- InN (space group P63mc), I3 (T2) stacking fault on (0001): HSE06 on r2SCAN geometries (remark: not checked against measurements) fault energy per unit area 101 mJ/m²
- e + RuCl₂(NH₂) → Cl + RuCl(NH₂)+ + 2e (dissociative ionization, gas phase): CCSD(T)//ωB97X-D3(BJ) (remark: not checked against measurements) thermochemical onset at 0 K 11.52 eV
- amorphous InGaZnO4 of low density (5.53 g/cm³), Ga atom (bonded to 4 O at 1.80 to 1.88 Å), defect-free, quenched sample 6: HSE06 on r2SCAN geometries (remark: such values missed their lab check; a learned potential made the glass) C_Q (e²qQ/h) of ⁷¹Ga 14.2 MHz
- adsorbed HCOOH on Mo(110): detailed balance with unit sticking on RPBE//rev-vdW-DF2 (remark: the same calculation in rev-vdW-DF2 missed its lab check on binding energies) desorption rate constant at 200 °C, log10(k/s⁻¹) 11.0, desorption rate constant at 300 °C, log10(k/s⁻¹) 12.1, desorption rate constant at 400 °C, log10(k/s⁻¹) 12.9
- gaseous MoCl5 in the saturated vapor over solid Mo2Cl10, molecular crystal, space group C2/m, 3 formula units per primitive cell: r2SCAN-D4//rev-vdW-DF2 (remark: the same calculation in rev-vdW-DF2 missed its lab check on differences between like compounds; melting and decomposition are ignored; the crystal's vibrations may need more k-points; the crystal's electronic state is unsure) mole fraction at T(P_vap = 1 Torr) 1
- HfO₂ (hafnium oxide) (space group #14), baddeleyite cell with a < b < c and β = 100°, tensile strain along [101] under uniaxial-stress conditions: r2SCAN true axial stress σt under 1% tensile strain 2.51 GPa, true axial stress σt under 2.5% tensile strain 5.89 GPa, true axial stress σt under 3.8% tensile strain 7.92 GPa, true axial stress σt under 4.4% tensile strain 8.70 GPa, true axial stress σt under 5% tensile strain 9.28 GPa, true axial stress σt under 5.6% tensile strain 9.50 GPa
- amorphous Ga-Zn-O with Ga:Zn = 2:1, O atom (bonded to 2 Ga and 1 Zn; 2.75 Å from the defect) (the lower in coupling of 2 such) at interstitial H (charge -1; as H on metal; nearest metals Ga at 1.6 Å, Zn at 1.8 Å, Ga at 2.9 Å, Ga at 3.2 Å and Zn at 3.2 Å): LAK on r2SCAN geometries (remark: such values missed their lab check; a learned potential made the glass; usually not the lowest form at this charge; includes a lasting rearrangement of the glass) ¹⁷O C_Q 4.06 MHz
- Ni(cyclo[CCHCHCHCH])(NO) adsorbed on Ni-terminated δ-Ni2Si(100) (axes b < a < c): rev-vdW-DF2 smallest bond length between Ni of the adsorbate and Si of the surface 2.26 Å, shortest adsorbate-surface Ni-Ni bond length 2.44 Å, smallest bond length between C of the adsorbate and Ni of the surface 2.10 Å, smallest bond length between N of the adsorbate and Ni of the surface 1.82 Å, r(Ni–C) within the adsorbate 1.94 Å, longest C-C bond length in the adsorbate 1.46 Å